Calculated properties

1. AgCuIn2Se4 [I-42m], (100) surface, 11.8 Å film: HSEsol (remark: doubtful: it includes the strain energy of another functional's geometry) surface energy 0.85 J/m2
2. (100)-oriented Li3NbO4 surface [No. 139], 8.2 Å film: PET-OMat-S (machine-learned potential) surface energy 0.32 J/m2
3. (100)-oriented Nb5Sn surface [No. 65], 9.2 Å film: MACE-MPA-0 (machine-learned potential) surface energy 1.88 J/m2
4. (010)-oriented BaCaO2 surface [No. 62], 3.7 Å film: r2SCAN+rVV10 surface energy 0.75 J/m2